Calculated properties

Compound  Case  Functional  Remark  -1/-2 trap level above the valence band edge of 4H-SiC [eV]  (-1/-2) level below E_C of 4H-SiC [eV]  (-1/-2) charge transition level above the VBM of amorphous SiO₂ [eV]  E_c − E(-1/-2), amorphous SiO₂ [eV]
interstitial C near the interface of nitrided SiO2 on the polar faces of 4H-SiC  0.6 Å into the amorphous SiO2 from interface 2, the C face, (000-1), of 4H-SiC against nitrided SiO2, bonded to 2 C at charge +2, bonded to 1 C + 3 Si at charge -2  DFT-HSE06  one site in one model; one charge is only metastable; includes a wider rearrangement of the stack; its depth differs with its charge; this method missed its lab check  4.45  -1.31  6.73  0.75